* SiH2(NEt2)2 adsorbed on Ge(100)-(2×1), with one OH and one H on each dimer, and every OH on the same side of the row, coverage 0.39 per nm², reacted: split into SiC8H22N2O (with OH from the surface, unbound) and H (on Ge), 1 Si-H bond opened: r²SCAN+rVV10 (remark: not checked against measurements; other products may be lower) reactive chemisorption energy, gas-phase reference (negative = exothermic) -1.85 eV